DFT results

Compound; Space group; System; Theory; Remark; Result
tetragonal SrNiGa₃; I4mm; (100) facet, thickness t = 6.4 Å; HSE12s; -; near-Fermi-level density of states (DOS, window half-width ≈ 0.2 eV) 0.487 states/eV per atom
hexagonal ScAl₂; P6₃/mmc; (101̄0) facet, thickness t = 9.2 Å; HISS; doubtful: it includes the strain energy of another functional's geometry; surface formation energy 1.44 J/m²